r2SCAN+U run on Na2CuNiO4 in C2/m finished: cell volume per atom = 10.3 A^3/atom
GGA-PBE run on RbAuI2 in R-3m finished: cell volume per atom = 63.9 A^3/atom
r2SCAN+U run on CoI6 in I-4 finished: cell volume per atom = 68.3 A^3/atom
r2SCAN+U+rVV10 run on Na3Mn2FeO6 in C2/m finished: cell volume per atom = 10.6 A^3/atom